DFT results

r2SCAN+rVV10 predicts that silver aluminum telluride in P-4m2 has a density of 5.36 g/cm³ and a cohesive energy of 3.35 eV/atom.
HSE06 gives DyZnAsO in R-3m a density of 7.59 g/cm³ and an energy above competing phases of 16 meV/atom.
r2SCANh gives Cu6Cd5ZnAl6S18 in Cm (no spin) a density of 3.99 g/cm³.
r2SCAN predicts that HfTaP2 (hafnium tantalum phosphide) in Pmmn has a density of 10.62 g/cm³, an energy above competing phases of 214 meV/atom, a cohesive energy of 6.29 eV/atom and a states at Fermi level of 0.40 per eV per atom.
r2SCAN+rVV10 predicts that NdKTeSe in R3m has a density of 4.82 g/cm³ and an energy above competing phases of 12 meV/atom.
r2SCAN+rVV10 gives AlGa3Ba12Te2O24 in Cmmm a density of 6.46 g/cm³, an energy above competing phases of 32 meV/atom and a cohesive energy of 5.36 eV/atom.
r2SCAN+rVV10 gives Ba3O2Te in I4/mmm a density of 5.54 g/cm³, an energy above competing phases of 33 meV/atom and a cohesive energy of 5.05 eV/atom.
r2SCAN gives CuCo2InS4 in I-42m a density of 4.52 g/cm³, an energy above competing phases of -3 meV/atom and a cohesive energy of 4.02 eV/atom.
r2SCAN gives intermetallic LaNi4Ir in Cmmm a density of 10.65 g/cm³, an energy above competing phases of 3 meV/atom, a cohesive energy of 5.26 eV/atom and a states at Fermi level of 0.80 per eV per atom.
r2SCAN predicts that intermetallic Ru2Ga2Al in I4/mmm has a density of 8.94 g/cm³, an energy above competing phases of 54 meV/atom, a cohesive energy of 4.87 eV/atom and a states at Fermi level of 0.34 per eV per atom.
Measurements on MnWO4 (P2/c) find a density of 7.2 g/cm³. r2SCAN+U predicts that MnWO4 in P2/c has a density of 7.22 g/cm³ and an energy above competing phases of -96 meV/atom.
r2SCAN predicts that Ti6PbC5 (titanium lead carbide) in P6_3/mmc has a density of 6.46 g/cm³, a cohesive energy of 6.63 eV/atom and a states at Fermi level of 0.34 per eV per atom.
r2SCAN predicts that ReOsAlSi2 (rhenium osmium aluminum silicide) in I4mm has a density of 11.55 g/cm³, an energy above competing phases of -31 meV/atom and a cohesive energy of 6.23 eV/atom.
r2SCAN+rVV10 gives SiTeSe in I212121 a density of 4.41 g/cm³ and a cohesive energy of 3.62 eV/atom.
r2SCAN predicts that NaGdO2 (sodium gadolinium oxide) in R-3m has a density of 6.15 g/cm³, an energy above competing phases of 21 meV/atom and a cohesive energy of 5.63 eV/atom.
r2SCAN predicts that Ni3Sr3GeP2 in Cmc2_1 has a density of 4.98 g/cm³, an energy above competing phases of 5 meV/atom, a cohesive energy of 4.18 eV/atom and a states at Fermi level of 0.43 per eV per atom.
r2SCAN predicts that Th4RhSn4 in P-43m has a density of 8.98 g/cm³, an energy above competing phases of 113 meV/atom, a cohesive energy of 5.34 eV/atom and a states at Fermi level of 0.75 per eV per atom.
r2SCAN predicts that CdMgAgRbSe4 in P3m1 (NM calculation) has a density of 4.83 g/cm³, a cohesive energy of 2.76 eV/atom and a states at Fermi level of 0.159 per eV per atom.
r2SCAN gives Y4Hf5N10 (yttrium hafnium nitride) in C2/m a density of 9.03 g/cm³, an energy above competing phases of 19 meV/atom, a cohesive energy of 7.02 eV/atom and a states at Fermi level of 0.17 per eV per atom.
r2SCAN+rVV10 gives FeK6Sb5S12 in C2 a density of 3.15 g/cm³, an energy above competing phases of 36 meV/atom and a cohesive energy of 3.42 eV/atom.
r2SCAN predicts that Hf3Sc3Hg2PbN5 in P3m1 has a density of 10.57 g/cm³, an energy above competing phases of 54 meV/atom, a cohesive energy of 5.73 eV/atom and a states at Fermi level of 0.32 per eV per atom.
r2SCAN+rVV10 predicts that intermetallic LiPtPb in F-43m has a density of 10.90 g/cm³, an energy above competing phases of 77 meV/atom, a cohesive energy of 3.96 eV/atom and a states at Fermi level of 0.45 per eV per atom.
r2SCAN+rVV10 gives NaBiS2 in C2/m a density of 5.30 g/cm³, an energy above competing phases of 11 meV/atom and a cohesive energy of 3.34 eV/atom.
r2SCAN gives Fe2MoSi (iron molybdenum silicide) in Fm-3m a density of 7.98 g/cm³, a cohesive energy of 4.97 eV/atom and a states at Fermi level of 0.70 per eV per atom.